Computed values

With rev-vdW-DF2, we obtain for an ordered monolayer of the amine C8H19N (R-NH2 → RNH2*, R = octyl) on clean MgO(100) (surface density 3.25 molecules per nm², 2 in each cell) (remark: this kind of calculation missed its lab check; such tilts were far too large) a mean tilt of the tails from the surface normal of 55 degrees. Calculations on an ordered monolayer of the carboxylic acid C13H26O2 (R-COOH → RCOO* + H*, R = dodecyl, H* on a surface anion) on bare monoclinic ZrO2(001) (2.48 molecules per nm², 2 per cell) with rev-vdW-DF2 (remark: this kind of calculation missed its lab check; such tilts were far too large; includes a rearrangement of the surface) yield a mean tilt of the tails from the surface normal of 63 degrees. Calculations on an ordered monolayer of the thiol C18H38S (R-SH → RS* + H*, R = octadecyl, H* on a surface anion) on bare tetragonal SrTiO3(001), TiO2-ended (surface density 4.95 molecules per nm², 3 in each cell) with rev-vdW-DF2 (remark: this kind of calculation missed its lab check; such tilts were far too large; protons moved, so the layer isn't quite the equation's product) yield a mean tilt of the tails from the surface normal of 31 degrees. Calculations on an ordered monolayer of the phosphonic acid C6H2F5O3P (R-PO(OH)2 → RPO3H* + ½ H2, R = pentafluorophenyl) on bare Ir(111) substrate (surface density 3.93 molecules per nm², 2 in each cell) with rev-vdW-DF2 (remark: this kind of calculation missed its lab check; such tilts were far too large) yield a mean tilt of the tails from the surface normal of 14 degrees.